Calculated properties

Ag2Zn3Al in C2/c was studied in DFT (r2SCAN), where its average Bader volume of Ag equals 18.5 Å³, its average Bader volume of Zn equals 14.5 Å³ and its average Bader volume of Al equals 12.2 Å³.
Nb2CrRu in P4/mmm was studied in DFT (r2SCAN), where its average Bader volume of Nb equals 14.3 Å³, its average Bader volume of Cr equals 13.4 Å³ and its average Bader volume of Ru equals 18.7 Å³.
Within DFT (r2SCAN), Sc2CoNiIn4 in Amm2 is found to have an average Bader volume of Sc of 12.7 Å³, an average Bader volume of Co of 17.8 Å³, an average Bader volume of Ni of 17.7 Å³ and an average Bader volume of In of 22.8 Å³.
CsNaFe9(PO4)6F2 in P-1 was studied in r2SCAN+U, where its average Bader volume of Cs equals 30.8 Å³, its average Bader volume of Na equals 9.2 Å³, its average Bader volume of Fe equals 10.4 Å³, its average Bader volume of P equals 2.8 Å³, its average Bader volume of O equals 14.5 Å³ and its average Bader volume of F equals 13.2 Å³.
Within DFT (r2SCAN), Ba3MnN4 in Pbca is found to have an average Bader volume of Ba of 26.0 Å³, an average Bader volume of Mn of 7.9 Å³ and an average Bader volume of N of 17.8 Å³.
Within DFT (r2SCAN), U2Ni2Sn in P4/mbm is found to have an average Bader volume of U of 21.1 Å³, an average Bader volume of Ni of 16.0 Å³ and an average Bader volume of Sn of 24.3 Å³.
Ag4ZnAl7 in P-3m1 was studied in DFT (r2SCAN), where its average Bader volume of Ag equals 20.3 Å³, its average Bader volume of Zn equals 18.1 Å³ and its average Bader volume of Al equals 13.7 Å³.
Within r2SCAN+rVV10, LaZr4Se8 in R-3m is found to have an average Bader volume of La of 21.9 Å³, an average Bader volume of Zr of 13.9 Å³ and an average Bader volume of Se of 33.5 Å³.
Within r2SCAN+rVV10, BaCuScTeSe2 in Cmcm is found to have an average Bader volume of Ba of 27.0 Å³, an average Bader volume of Cu of 14.3 Å³, an average Bader volume of Sc of 11.3 Å³, an average Bader volume of Te of 36.3 Å³ and an average Bader volume of Se of 33.8 Å³.
C6H16Br6N4O4Re in P-1 was studied in r2SCAN+rVV10, where its average Bader volume of N equals 13.7 Å³, its average Bader volume of H equals 3.0 Å³, its average Bader volume of Re equals 14.9 Å³, its average Bader volume of C equals 9.7 Å³, its average Bader volume of O equals 18.5 Å³ and its average Bader volume of Br equals 35.3 Å³.
Within DFT (r2SCAN), SrAg6In4 in P-6 is found to have an average Bader volume of Sr of 21.3 Å³, an average Bader volume of Ag of 21.7 Å³ and an average Bader volume of In of 23.1 Å³.
Within DFT (r2SCAN), YScAu2Sn2 in Pm is found to have an average Bader volume of Y of 16.0 Å³, an average Bader volume of Sc of 12.2 Å³, an average Bader volume of Au of 29.2 Å³ and an average Bader volume of Sn of 28.1 Å³.
InAlF4 in I4/mcm was studied in DFT (r2SCAN), where its average Bader volume of In equals 25.6 Å³, its average Bader volume of Al equals 3.0 Å³ and its average Bader volume of F equals 13.4 Å³.
Fe2VTe4 in C2/m was studied in DFT (r2SCAN), where its average Bader volume of Fe equals 13.4 Å³, its average Bader volume of V equals 12.1 Å³ and its average Bader volume of Te equals 35.8 Å³.
Within DFT (r2SCAN), Li4Nd3Ge4 in Immm is found to have an average Bader volume of Li of 3.5 Å³, an average Bader volume of Nd of 22.3 Å³ and an average Bader volume of Ge of 35.5 Å³.
La5Al9 in R-3m was studied in DFT (r2SCAN), where its average Bader volume of La equals 24.7 Å³ and its average Bader volume of Al equals 23.0 Å³.